DFT results

1. tetragonal Ag2ZnGeTe4 in I-42m: HISS (remark: doubtful) calculated band-gap energy 0.7 eV
2. antiperovskite Ca3SnO in Pm-3m, +1.5% biaxial strain in the (111) plane: B1WC calculated band-gap energy 0.6 eV